Calculated properties

* aqueous-phase Si–O bond cleavage by H2O in a Si(CH3)2(OH)-OH cluster model of low-k organosilicate glass, model with 3 extra explicit waters, reacting associatively in pure water: ωB97M-V/SMD//B3LYP-D4 (remark: this method missed its lab check; in ωB97M-V/SMD it lies below a neighboring minimum, so is no barrier from that side) relative Gibbs energy of TS2 (hydrogen transfer, 25 °C, separated reactants as zero) 122.6 kJ mol⁻¹, free energy of the H-transfer transition state TS3 relative to the isolated reactants at 25 °C 125.8 kJ mol⁻¹